Simulation summary

* strontium oxide [P6_3/mmc, no. 194], P63/mmc before relaxation: LDA (remark: doubtful: it includes the strain energy of another functional's geometry) total energy with respect to the NaCl-type structure 95.23 meV per atom
* silicon phosphide [I4mm, no. 107]: r2SCAN ρ(300 K) 4.7 uOhm cm
* BaSrZn2SiGa [P3m1]: HSE06 (remark: doubtful: the average over energy may be far from the value at the Fermi level itself, and can even change the other way) DOS within ~0.2 eV of EF 0.472 states/eV per atom
* Zn2HgAsI3 [Pm]: PET-OMAD-S (machine-learned potential) formation energy from the elements -0.43 eV atom⁻¹